First-principles data

Calculations on a (001)-oriented surface of Pt$_5$Ag$_6$ in C2/m, No. 12 (slab thickness = 13.3 Å) with HSE12 yield a D(E) averaged from about 0.2 eV below to about 0.2 eV above E$_F$ of 0.337 states/eV per atom.

Calculations on HfCo$_2$Ga$_5$ in I4/mmm, No. 139 with r2SCAN yield a D(E) averaged from about 0.2 eV below to about 0.2 eV above E$_F$ of 0.369 states/eV per atom, a spin polarisation of the electronic states near the Fermi level of 10.27 % and a largest on-site spin moment of 0.408 μB.

With r2SCAN, we obtain for Ag$_3$In in I4/mmm, No. 139 a D(E) averaged from about 0.2 eV below to about 0.2 eV above E$_F$ of 0.307 states/eV per atom and an avg. Fermi velocity v$_F$ of 12.09 10⁵ m/s.

Calculations on the (110) surface of Ta2WMo3N4 in P4mm (6.4 Å film) with PBEsol yield a D(E) averaged from about 0.2 eV below to about 0.2 eV above E$_F$ of 0.597 states/eV per atom.

With SOGGA, we obtain for the (10-10) surface of Sc3Rh4Cu in R-3m (6.4 Å film) a D(E) averaged from about 0.2 eV below to about 0.2 eV above E$_F$ of 0.578 states/eV per atom.

Calculations on the (110) surface of Ru2PtNiAl4 in P4mm (8.5 Å film) with PBEsol (remark: doubtful) yield a D(E) averaged from about 0.2 eV below to about 0.2 eV above E$_F$ of 0.517 states/eV per atom.

With MGGAC, we obtain for a (110) film of LaYInGa (about 8 Å thick, with Sn for the outermost In) a D(E) averaged from about 0.2 eV below to about 0.2 eV above E$_F$ of 0.569 states/eV per atom.

With HISS, we obtain for a (100)-oriented surface of SrMgAg$_5$ in I$\bar{4}$m2, No. 119 (slab thickness = 7.2 Å) (remark: doubtful) a D(E) averaged from about 0.2 eV below to about 0.2 eV above E$_F$ of 0.303 states/eV per atom.

With WC, we obtain for a (10$\bar{1}$0)-cut slab of YZn$_2$Ga (≈7-Å-thick layer, indices in the ordered crystal's lattice basis) (remark: doubtful) a D(E) averaged from about 0.2 eV below to about 0.2 eV above E$_F$ of 0.490 states/eV per atom.

With optB88-vdW, we obtain for PtTe in P4$_2$/mmc, No. 131 a D(E) averaged from about 0.2 eV below to about 0.2 eV above E$_F$ of 0.144 states/eV per atom.

Calculations on BaZnAl$_3$ in I$\bar{4}$m2, No. 119 with HSE06 yield a D(E) averaged from about 0.2 eV below to about 0.2 eV above E$_F$ of 0.298 states/eV per atom.

Calculations on a (101)-oriented surface of Ag$_2$Cu in P4/nmm, No. 129 (slab thickness = 8.2 Å) with r2SCAN yield a D(E) averaged from about 0.2 eV below to about 0.2 eV above E$_F$ of 0.305 states/eV per atom.